DFT results

amorphous InGaZnO_x (In/Ga/Zn molar ratio 2/1/1), In atom (bonded to 5 O; 2.27 Å from the defect) at an O vacancy (charge +2; the missing O was bonded to 3 In and 1 Ga; nearest metals In at 2.2 Å, In at 2.3 Å, Ga at 2.4 Å, In at 2.5 Å and In at 3.3 Å) by DFT-r2SCAN (remark: not checked against measurements; a learned potential made the glass; without the cell's charged background, about 0.2 eV higher per unit of positive charge; with the core hole its sign may differ) => In 1s BE shift (initial state only) vs. mean In BE of the defect-free film 0.46 eV, initial-state ΔBE(In 1s) vs. the same atom without the defect 0.42 eV
amorphous InGaZnO_x (In/Ga/Zn molar ratio 5/1/6), In atom (bonded to 5 O; 3.93 Å from the defect) at interstitial H (charge -1; as H on metal; nearest metals Zn at 1.7 Å, In at 1.9 Å, Zn at 2.2 Å, Zn at 3.3 Å and Zn at 3.3 Å) by DFT-r2SCAN (remark: not checked against measurements; a learned potential made the glass; usually not the lowest form at this charge; without the cell's charged background, about 0.2 eV higher per unit of positive charge; with the core hole its sign may differ) => In 1s BE shift (initial state only) vs. mean In BE of the defect-free film 0.15 eV, initial-state ΔBE(In 1s) vs. the same atom without the defect -0.17 eV
amorphous InGaZnO_x (In/Ga/Zn molar ratio 3/1/1), In atom (bonded to 6 O; 3.37 Å from the defect) at interstitial H (charge -1; as H on metal; nearest metals Zn at 1.6 Å, In at 2.0 Å, In at 2.7 Å, Ga at 3.1 Å and In at 3.4 Å) by DFT-r2SCAN (remark: not checked against measurements; a learned potential made the glass; usually not the lowest form at this charge; without the cell's charged background, about 0.2 eV higher per unit of positive charge; with the core hole its sign may differ) => In 1s BE shift (initial state only) vs. mean In BE of the defect-free film -0.05 eV, initial-state ΔBE(In 1s) vs. the same atom without the defect -0.39 eV
amorphous oxide of In and Ga in the atomic ratio 2:1, In atom (bonded to 5 O; 3.71 Å from the defect) at an O vacancy (charge +2; the missing O was bonded to 1 In and 2 Ga; nearest metals Ga at 2.1 Å, Ga at 2.2 Å, In at 2.3 Å, Ga at 3.2 Å and In at 3.5 Å) by DFT-r2SCAN (remark: not checked against measurements; a learned potential made the glass; without the cell's charged background, about 0.2 eV higher per unit of positive charge; with the core hole its sign may differ) => In 1s BE shift (initial state only) vs. mean In BE of the defect-free film 0.47 eV, initial-state ΔBE(In 1s) vs. the same atom without the defect 0.09 eV
amorphous oxide of In and Zn in the atomic ratio 5:1, In atom (bonded to 6 O; 3.85 Å from the defect) at an O vacancy holding two H (charge 0; as two H on metals; the missing O was bonded to 3 In; nearest metals In at 2.0 Å, In at 2.3 Å, In at 2.5 Å, Zn at 2.9 Å and In at 3.4 Å) by DFT-r2SCAN (remark: not checked against measurements; a learned potential made the glass; with the core hole its sign may differ) => In 1s BE shift (initial state only) vs. mean In BE of the defect-free film -0.20 eV, initial-state ΔBE(In 1s) vs. the same atom without the defect 0.18 eV
amorphous oxide of In and Ga in the atomic ratio 1:1, In atom (bonded to 6 O; 3.52 Å from the defect) at an O vacancy (charge +2; the missing O was bonded to 1 In and 2 Ga; nearest metals Ga at 2.1 Å, In at 2.3 Å, Ga at 2.4 Å, Ga at 3.0 Å and In at 3.5 Å) by DFT-r2SCAN (remark: not checked against measurements; a learned potential made the glass; without the cell's charged background, about 0.2 eV higher per unit of positive charge; with the core hole its sign may differ) => In 1s BE shift (initial state only) vs. mean In BE of the defect-free film -0.15 eV, initial-state ΔBE(In 1s) vs. the same atom without the defect 0.12 eV
amorphous In-Ga oxide (In:Ga = 3:1), In atom (bonded to 6 O; 3.01 Å from the defect) at an O vacancy holding two H (charge +2; as one H on metal and a hydroxyl; the missing O was bonded to 2 In and 2 Ga; nearest metals Ga at 1.8 Å, In at 2.4 Å, Ga at 2.4 Å, In at 2.4 Å and Ga at 3.4 Å) by DFT-r2SCAN (remark: not checked against measurements; a learned potential made the glass; without the cell's charged background, about 0.2 eV higher per unit of positive charge; with the core hole its sign may differ) => In 1s BE shift (initial state only) vs. mean In BE of the defect-free film 0.12 eV, initial-state ΔBE(In 1s) vs. the same atom without the defect -0.11 eV
amorphous InGaZnO_x (In/Ga/Zn molar ratio 1/4/1), In atom (bonded to 6 O; 3.96 Å from the defect) at an O vacancy (charge 0; the missing O was bonded to 2 Ga; nearest metals Ga at 1.7 Å, Ga at 1.7 Å, Zn at 2.7 Å, Ga at 2.9 Å and Zn at 3.1 Å) by DFT-r2SCAN (remark: not checked against measurements; a learned potential made the glass; with the core hole its sign may differ) => In 1s BE shift (initial state only) vs. mean In BE of the defect-free film 0.26 eV, initial-state ΔBE(In 1s) vs. the same atom without the defect -0.04 eV
amorphous oxide of In and Zn in the atomic ratio 2:1, In atom (bonded to 6 O; 2.59 Å from the defect) at interstitial H (charge +1; as a hydroxyl; nearest metals In at 2.6 Å, In at 2.6 Å, In at 2.9 Å, In at 3.4 Å and In at 3.5 Å) by DFT-r2SCAN (remark: not checked against measurements; a learned potential made the glass; without the cell's charged background, about 0.2 eV higher per unit of positive charge; with the core hole its sign may differ) => In 1s BE shift (initial state only) vs. mean In BE of the defect-free film 0.28 eV, initial-state ΔBE(In 1s) vs. the same atom without the defect 0.29 eV
a-InGaZnO₄, In atom (bonded to 5 O; to 6 O without the defect; 2.53 Å from the defect) at an O vacancy holding one H (charge -1; as H on metal; the missing O was bonded to 3 In and 1 Zn; nearest metals In at 1.7 Å, Zn at 1.7 Å, In at 2.1 Å, In at 2.5 Å and Ga at 3.6 Å) by DFT-r2SCAN (remark: not checked against measurements; a learned potential made the glass; it may ionize in a larger cell; metals trap two of the electrons, and in HSE06 such forms are almost never as stable as charge +1; without the cell's charged background, about 0.2 eV higher per unit of positive charge; with the core hole its sign may differ) => In 1s BE shift (initial state only) vs. mean In BE of the defect-free film 0.10 eV, initial-state ΔBE(In 1s) vs. the same atom without the defect 0.23 eV
amorphous oxide of In and Ga in the atomic ratio 1:2, In atom (bonded to 5 O; to 6 O without the defect; 2.05 Å from the defect) at an O vacancy (charge +2; the missing O was bonded to 1 In and 2 Ga; nearest metals In at 2.1 Å, Ga at 2.2 Å, Ga at 2.4 Å, Ga at 3.0 Å and Ga at 3.7 Å) by DFT-r2SCAN (remark: not checked against measurements; a learned potential made the glass; includes a lasting rearrangement of the glass; without the cell's charged background, about 0.2 eV higher per unit of positive charge; with the core hole its sign may differ) => In 1s BE shift (initial state only) vs. mean In BE of the defect-free film 0.08 eV, initial-state ΔBE(In 1s) vs. the same atom without the defect 0.35 eV
amorphous In-Ga-Zn oxide (In:Ga:Zn = 2:1:2), In atom (bonded to 6 O; to 5 O without the defect; 3.85 Å from the defect) at an O vacancy with one H 2.9 Å away (charge -1; as H on metal; the missing O was bonded to 2 Ga and 1 Zn; the metals nearest to the vacant site are In at 2.1 Å, In at 2.1 Å, Zn at 2.2 Å, Zn at 3.3 Å and Ga at 3.4 Å) by DFT-r2SCAN (remark: not checked against measurements; a learned potential made the glass; it may ionize in a larger cell; metals trap two of the electrons, and in HSE06 such forms are almost never as stable as charge +1; includes a lasting rearrangement of the glass; without the cell's charged background, about 0.2 eV higher per unit of positive charge; with the core hole its sign may differ) => In 1s BE shift (initial state only) vs. mean In BE of the defect-free film 0.01 eV, initial-state ΔBE(In 1s) vs. the same atom without the defect -0.23 eV
amorphous In-Ga-Zn oxide (In:Ga:Zn = 1:3:6), In atom (bonded to 6 O; 3.86 Å from the defect) at an O vacancy (charge 0; the missing O was bonded to 1 Ga and 3 Zn; nearest metals Zn at 1.7 Å, Zn at 1.7 Å, Zn at 1.9 Å, Ga at 2.1 Å and Ga at 3.3 Å) by DFT-r2SCAN (remark: not checked against measurements; a learned potential made the glass; with the core hole its sign may differ) => In 1s BE shift (initial state only) vs. mean In BE of the defect-free film 0.02 eV, initial-state ΔBE(In 1s) vs. the same atom without the defect 0.31 eV
a-In₂O₃, In atom (bonded to 5 O; 3.92 Å from the defect) at an O vacancy (charge +2; the missing O was bonded to 4 In; nearest metals In at 2.2 Å, In at 2.6 Å, In at 2.7 Å, In at 2.8 Å and In at 3.6 Å) by DFT-r2SCAN (remark: not checked against measurements; a learned potential made the glass; includes a lasting rearrangement of the glass; without the cell's charged background, about 0.2 eV higher per unit of positive charge; with the core hole its sign may differ) => In 1s BE shift (initial state only) vs. mean In BE of the defect-free film -0.01 eV, initial-state ΔBE(In 1s) vs. the same atom without the defect 0.20 eV
amorphous InGaZnO_x (In/Ga/Zn molar ratio 10/1/1), In atom (bonded to 5 O; 3.40 Å from the defect) at an O vacancy with one H 2.3 Å away (charge -1; as H on metal; the missing O was bonded to 3 In; the metals nearest to the vacant site are In at 1.5 Å, In at 1.9 Å, In at 2.3 Å, In at 3.1 Å and In at 3.5 Å) by DFT-r2SCAN (remark: not checked against measurements; a learned potential made the glass; it may ionize in a larger cell; metals trap two of the electrons, and in HSE06 such forms are almost never as stable as charge +1; without the cell's charged background, about 0.2 eV higher per unit of positive charge; with the core hole its sign may differ) => In 1s BE shift (initial state only) vs. mean In BE of the defect-free film -0.09 eV, initial-state ΔBE(In 1s) vs. the same atom without the defect -0.09 eV
amorphous In-Ga-Zn oxide (In:Ga:Zn = 3:1:2), In atom (with a share of the trapped electrons; neighbours O at 2.16, 2.21, 2.25 and 2.43 Å; nearest metal Ga at 2.73 Å; 2.66 Å from the defect) at interstitial H (charge -1; as a hydroxyl; nearest metals Ga at 2.6 Å, In at 2.7 Å, In at 2.7 Å, Zn at 2.8 Å and Zn at 2.8 Å) by DFT-r2SCAN (remark: not checked against measurements; a learned potential made the glass; metals trap two of the electrons, and in HSE06 such forms are almost never as stable as charge +1; includes a lasting rearrangement of the glass; without the cell's charged background, about 0.2 eV higher per unit of positive charge; with the core hole its sign may differ) => In 1s BE shift (initial state only) vs. mean In BE of the defect-free film 0.53 eV, initial-state ΔBE(In 1s) vs. the same atom without the defect 0.28 eV